orthorhombic Ru₅Pt₃ (Amm2, No. 38); HSEsol; volume 13.6 Å³/atom
trigonal SrAl₂C₂ (P3̄m1, No. 164); PBEsol; calculated band gap 0.38 eV
trigonal ordered Hg₀.₂₅Cd₀.₇₅Se₀.₂₅Te₀.₇₅ (P3m1, No. 156); HSE06; calculated smallest direct gap 0.708 eV; hole mass (harmonic mean over directions) 0.180 m_e
monoclinic PbTiO₃ (P2₁/m, No. 11); r²SCAN; bulk modulus 54 GPa; vs experimental value: PbTiO3 (P4mm): bulk modulus = 81.56 GPa
Hf2SnS2Se4 (P3m1), -1% uniaxial strain along [11-20]; rev-vdW-DF2; calculated band gap 0.25 eV
orthorhombic ordered Si₀.₇₅Ge₀.₂₅O₂ (Pmmm, No. 47); HSE06; energy of formation -2.46 eV/atom
hexagonal Cu₆ZnAl (P6̄m2, No. 187); PET-OMAD-S (machine-learned potential) (remark: without LO-TO splitting); top optical phonon 300 cm-1
InAl2N3 (P3m1); PBEsol (remark: without LO-TO splitting); top optical phonon 817 cm-1